crystal	space group	system	functional	result
Co2Si2TaTi	Pmn21	+1.5% [001] uniaxial strain, lateral dimensions fixed	AM05	density of states within about 0.4 eV of the Fermi level 0.653 states/eV per atom
Al2NiRu	P4/mmm	-	PBEsol	density of states within about 0.2 eV of the Fermi level 0.346 states/eV per atom; mean Fermi velocity 5.357 10⁵ m/s; shear modulus (Hill average) 108.8 GPa; Young's modulus (Hill average) 274.4 GPa; elastic constant C11 303.9 GPa; elastic constant C12 140.1 GPa